Simulation summary

When monoclinic SrCaCd₄Bi₄ [P2/m] (biaxially strained by +3% in the (001) plane) is calculated with DFT-PBEsol, the lattice constant a is 7.950 Å, the lattice constant b is 4.949 Å, the lattice constant c is 8.071 Å, the density is 7.390 g/cm³, the mean distance to the nearest neighbour is 3.029 Å and the shortest distance from Bi to its first shell of neighbours is 2.944 Å. When trigonal KLaH₂ [P3̄m1] is calculated with PW91, the mean Fermi velocity is 2.809 10⁵ m/s. When tetragonal MnCd₃ [P4/mmm] (+0.75% [100]/[001] shear strain) is calculated with DFT-PBE, the net magnetic moment is 0.00 μB/atom. We ran DFT-PBE on trigonal Zn₃S₂Se [P3m1] (biaxially strained by -2.4% in the (112̄0) plane) and found that its lattice constant a is 3.867 Å, its lattice constant c is 9.376 Å, its density is 4.545 g/cm³, its mean distance to the nearest neighbour is 2.344 Å, its shortest distance from Se to its first shell of neighbours is 2.411 Å and its longest distance from Se to its first shell of neighbours is 2.444 Å.